First-principles data

Compound, Symmetry, System, Functional, Remark, Result
ditungsten carbide, P-31m, "vacancy-assisted antimony migration, substitutional on the W site, paired with V_W", DFT-r2SCAN, -, antimony Bader net charge in the minimum-energy state 0.07 e; magnetic moment of the antimony atom in the minimum-energy configuration 0 μB; relaxation volume in the lowest-energy state 1.2 Å^3; d_min(Sb-C) in the lowest-energy configuration 2.63 Å; d_min(Sb-W) in the lowest-energy configuration 2.67 Å
"PbGeSSe in SnS-type monolayer form, Ge and S up, Pb and Se down", -, "polar initial guess, then relaxed", DFT (LDA), not checked against measurements, effective charge per metal atom averaged over the polar displacement 4.3 e
clean Cu(111) surface, -, "C atom (bonded to 3 H and C; 3.5 Å above the adsorbate-free surface's top heavy atom; one of 2 alike) of intact adsorbed dicobalt hexacarbonyl tert-butylacetylene, adsorbed at an areal density of 0.67/nm²", r2SCAN on r2SCAN+rVV10 geometries, "partly dissociated, with a bond stretched by over 18%", ground-state Bader charge of C 0.04 e; Bader charge of C with the core hole (hole charge included) -1.09 e; adsorbate Bader electron gain in the core-hole state (overstates charge transfer) 0.63; range (max − min) of C 1s shifts over like atoms in the initial-state approximation 0.08 eV
"V_O–H complex, with one H inside the vacancy, in a-InGaSnZnO (In:Ga:Sn:Zn = 2:1:1:2)", -, "averaged across sites, EF at the CBM, relative to half the O2 and half the H2 energies", HISS, "a learned potential made the glass; not checked against measurements; some of its traps are shallow in r2SCAN, and may ionise in a larger cell; at some sites another trap is over 1 eV lower", "E_form, charge state -1 4.61 eV"
clean Si0.5Ge0.5(100) p(2x2) slab with tilted dimers, -, "one impact of a neutral 50 eV Ar atom, incident at 55° from the normal, on a line that passes 1.65 Å from Ge at the top and 1.99 Å from Ge 1.5 Å below the top, slab at 0 K", r2SCAN+rVV10 on r2SCAN geometries, "not checked against measurements; not converged with the k-mesh; one trajectory, not a mean", "energy of the relaxed post-impact slab and all outgoing species at rest, relative to the initial slab plus the isolated projectile 2.80 eV"
a-Al2O3-coated a-InGaZn4O7, -, "O vacancy (charge 0; 0.1 Å into the amorphous Al2O3 from the interface; nearest its centre are Zn at 1.2 Å, Al at 1.9 Å and Al at 2.3 Å) in a stack", PBEsol on HSE06 geometries, atoms' shifts narrowly missed their lab check; one small model of the interface; includes a wider rearrangement of the stack, "initial-state Zn 2p binding energy shift due to the defect, for a single atom 1.2 Å from the defect centre 0.87 eV; initial-state Al 2p binding energy shift due to the defect, for a single atom 1.9 Å from the defect centre 0.28 eV; initial-state Al 2p binding energy shift due to the defect, for a single atom 2.3 Å from the defect centre -0.11 eV; initial-state Zn 2p binding energy shift due to the defect, for a single atom 2.3 Å from the defect centre 0.54 eV; initial-state O 1s binding energy shift due to the defect, for a single atom 2.4 Å from the defect centre -0.28 eV; initial-state O 1s binding energy shift due to the defect, for a single atom 2.5 Å from the defect centre 0.19 eV"
(-111)-oriented monoclinic ZrO2 after surface hydroxylation (4.5 × 10¹⁴ OH/cm² in bridging sites), -, "surface Zr atom (bonded to 6 O and H; 1.6 Å below the adsorbate-free surface's top heavy atom; one of 2 alike) beside intact adsorbed SiH4, adsorbed at an areal density of 0.75/nm²", PBEsol ΔSCF on r2SCAN+rVV10 geometries, "its lab check passed, but had no case like this; a bond of the surface opens; less sure for a transition metal in a compound", Zr 3d5/2 relative binding energy (substrate line set to zero) -0.05 eV
hydroxylated bixbyite In2O3(111) surface with 3.4 bridging OH groups per nm², -, "surface In atom (bonded to 5 O, and to O of the adsorbate; 1.4 Å below the adsorbate-free surface's top heavy atom; one of 2 alike) beside the adsorbed product of the step OH* + MeOH → OMe* + H2O, adsorbed at an areal density of 0.56/nm²", PBEsol ΔSCF on r2SCAN+rVV10 geometries, "its calibration, in a metal, may not carry over; the product may have lower forms", "In 3d5/2 BE (vs. E_vac of the adsorbate-free surface, one-point calibration to experiment) 448.35 eV"
the reaction Sc(MeCp)3* + H* → Sc(MeCp)2* + MeCpH* on Sc/Si-terminated ScSi(010) (axes c < a < b), -, MeCpH: 1-methylcyclopentadiene, harmonic transition-state theory on r2SCAN+rVV10//rev-vdW-DF2, "the same calculation in rev-vdW-DF2 missed its lab check on barriers; the saddle is only one stage's, and another may be higher; DFT didn't follow the whole path", log10 of the reverse reaction rate per site in s⁻¹ at unit coverages and 300 °C -0.3
gaseous VCpF⁺, -, "triplet, cation of: (cyclopentadienyl)fluorovanadium", PBE0-D3(BJ)//ωB97X-D3(BJ), "the singlet is spin-contaminated, so the true gap is probably about twice this", singlet–triplet electronic energy gap (ES − ET) 0.31 eV
CuAu-I ordered InGaAs2, P-4m2, "beryllium-hydrogen pair (Be_Ga–H_i), In and Ga in alternate (001) planes (the real alloy is mostly random), charge 0, atom: As with 1 H at 1.53 Å, 1 Ga at 2.47 Å and 2 In at 2.64 Å, 1.5 Å from the defect", HSE06 ΔSCF on r2SCAN geometries, such values missed their lab check; one k-point can split like atoms by about 0.3 eV, "EB(As 3d) − EB(As 3d, perfect crystal) 0.53 eV"
magnesium oxide, Fm-3m, "boron-sodium pair (B_Mg–Na_Mg), charge -1, Cs symmetry, local vibrational mode: the 2nd highest of 3", DFT-r2SCAN, -, proportion of the vibrational mode's kinetic energy localised on the boron of the defect 0.64; fractional contribution to the mode's kinetic energy from the larger contributor of 2 oxygen atoms 1.53 Å from the defect's boron 0.11; fraction of the mode's kinetic energy on an O atom 1.53 Å from the defect's B (smaller fraction of 2 such atoms) 0.11; fraction of the mode's kinetic energy on one O atom 1.60 Å from the defect B atom 0.02; angle between ⟨110⟩ and the displacement of the defect B atom 6 degrees